Task: estimate the ωB97M-V//ωB97X-D3(BJ) result for the gas-phase dissociation ReO2(OMe)⁺ → ReO(OMe) + O⁺ (remark: not checked against measurements).
Answer: dissociation energy at 0 K 11.38 eV

Task: estimate the ωB97M-V//ωB97X-D3(BJ) result for the gas-phase dissociation EtPO3H2⁺ → CH3CHP(O)(OH)2 + H⁺ (parent molecule: ethylphosphonic acid) (remark: not checked against measurements).
Answer: dissociation energy at 0 K 7.64 eV

Task: estimate the ωB97M-V//ωB97X-D3(BJ) result for the gas-phase reaction SnF$_{2}$(NH$_{2}$)⁻ → SnF$_{2}$⁻ + NH$_{2}$ (remark: not checked against measurements).
Answer: dissociation energy at 0 K 3.20 eV

Task: estimate the ωB97M-V//ωB97X-D3(BJ) result for the gas-phase dissociation MoCpCl(CO)3⁺ → MoCl(CO)3⁺ + Cp (remark: not checked against measurements).
Answer: dissociation energy at 0 K 4.25 eV

Task: estimate the ωB97M-V//ωB97X-D3(BJ) result for the gas-phase dissociation InCl2(NSi2H6)⁺ → InCl2 + NSi2H6⁺ (rearranged) (remark: not checked against measurements; the ion is at best metastable).
Answer: dissociation energy at 0 K -0.19 eV

Task: estimate the ωB97M-V//ωB97X-D3(BJ) result for the gas-phase dissociation n-C3F7OCF=CF2⁺ → CF2CFOCF2CF2⁺ (rearranged) + CF3 (parent molecule: perfluoro(propyl vinyl ether)) (remark: not checked against measurements).
Answer: dissociation energy at 0 K 2.62 eV

Task: estimate the ωB97M-V//ωB97X-D3(BJ) result for the gas-phase reaction SnF$_{2}$⁻ → SnF + F⁻ (remark: not checked against measurements).
Answer: dissociation energy at 0 K 2.94 eV

Q: What does ωB97M-V//ωB97X-D3(BJ) give for the gas-phase reaction SiF$_{2}$Br⁻ → SiF$_{2}$ + Br⁻ (remark: not checked against measurements)?
A: The dissociation energy at 0 K is 1.34 eV.

Q: What does ωB97M-V//ωB97X-D3(BJ) give for the gas-phase dissociation Hdmpd⁺ → CH3C(CH)CH3⁺ (rearranged) + CH3CCH2 (parent molecule: 2,4-dimethyl-1,3-pentadiene) (remark: not checked against measurements)?
A: The dissociation energy at 0 K is 3.83 eV.

Task: estimate the ωB97M-V//ωB97X-D3(BJ) result for the dissociation of gaseous ZrFCl$_{2}$⁺ into ZrFCl and Cl⁺ (remark: not checked against measurements).
Answer: dissociation energy at 0 K 10.43 eV

Task: estimate the ωB97M-V//ωB97X-D3(BJ) result for the gas-phase dissociation AlMe(nBu)⁺ → AlMe⁺ + nBu (remark: not checked against measurements).
Answer: dissociation energy at 0 K 3.82 eV

Q: What does ωB97M-V//ωB97X-D3(BJ) give for the dissociation of gaseous NiCl(OH)⁺ into Ni(OH) and Cl⁺ (remark: not checked against measurements)?
A: The dissociation energy at 0 K is 6.27 eV.